Calculated properties

AlBrI2 adsorbed on Al-terminated D023-ZrAl3(110) / r²SCAN+rVV10//rev-vdW-DF2 (remark: the same calculation in rev-vdW-DF2 missed its lab check on binding energies; some starts fell apart, so it may be short-lived) / harmonic Gibbs free energy of adsorption at 10 Pa and 200 °C: -1.29 eV / harmonic Gibbs free energy of adsorption at 10 Pa and 300 °C: -1.02 eV / harmonic Gibbs free energy of adsorption at 10 Pa and 400 °C: -0.75 eV
adsorbed Al(C$_2$H$_5$)$_2$I on θ-CuAl$_2$(101) with mixed Al/Cu termination / RPBE//rev-vdW-DF2 (remark: the same calculation in rev-vdW-DF2 missed its lab check on binding energies; a bond is so stretched that an adsorbate may be little more than its pieces) / harmonic Gibbs free energy of adsorption at 10 Pa and 200 °C: 0.73 eV / harmonic Gibbs free energy of adsorption at 10 Pa and 300 °C: 0.98 eV / harmonic Gibbs free energy of adsorption at 10 Pa and 400 °C: 1.24 eV